Sb₈Te₃ (space group R3̄m) by r2SCAN+rVV10 -> bulk modulus B0 36 GPa
Zr₆AgAl intermetallic (space group I4/mmm) by r²SCAN -> bulk modulus B0 96 GPa
Sc₄Cu₃Zn intermetallic (space group Pmmm) by r²SCAN -> bulk modulus B0 92 GPa
barium tungsten oxide Ba₂WO₅ (space group Pnma) by r²SCAN -> bulk modulus B0 90 GPa
VAl₂₈ intermetallic (space group I4̄3m) by r²SCAN -> bulk modulus B0 86 GPa
Hf₃Au intermetallic (space group Pm3̄n) by r²SCAN -> bulk modulus B0 136 GPa
ThCr2Si2-type TlCo₂S₂ by r²SCAN -> bulk modulus B0 54 GPa
Y3Zn3Ga (space group Imm2) by r²SCAN -> bulk modulus B0 68 GPa
CrPd₅ intermetallic (space group P6̄2m) by r²SCAN -> bulk modulus B0 170 GPa
GeIrSe₄ (space group C2/m) by r2SCAN+rVV10 -> bulk modulus B0 50 GPa
hafnium aluminum silicide Hf₂Al₆Si (space group C2/m) by r²SCAN -> bulk modulus B0 106 GPa
MnSn₂ intermetallic (space group Fddd) by r²SCAN -> bulk modulus B0 54 GPa
Zr₂IrZn intermetallic (space group P2₁/m) by r²SCAN -> bulk modulus B0 136 GPa
CaZn₁₁ intermetallic (space group I4₁/amd) by r²SCAN -> bulk modulus B0 85 GPa
RhCuGa₂ intermetallic (space group Cmme) by r²SCAN -> bulk modulus B0 168 GPa
nickel fluoride NiF₃ (space group R3̄) by r2SCAN+U -> bulk modulus B0 57 GPa
CrTeSe (space group P2₁/m) by r2SCAN+rVV10 -> bulk modulus B0 41 GPa
Zr4AgIn3 (space group I4/mmm) by r²SCAN -> bulk modulus B0 103 GPa
zirconium aluminum boride Zr₃AlB₄ (space group Pmmm) by r²SCAN -> bulk modulus B0 184 GPa
holmium rhodium germanide Ho₄Rh₇Ge₆ (space group Im3̄m) by r²SCAN -> bulk modulus B0 150 GPa
Hf₅Ru₆In intermetallic (space group Immm) by r²SCAN -> bulk modulus B0 208 GPa
C₁₈H₈CuF₄N₂O₄ (space group P1̄) by r2SCAN+rVV10 -> bulk modulus B0 18 GPa
NbPd₃Zn₂ intermetallic (space group P4/mmm) by r²SCAN -> bulk modulus B0 176 GPa
barium rhodium antimonide BaRhSb (space group P2₁3) by r2SCAN+rVV10 -> bulk modulus B0 65 GPa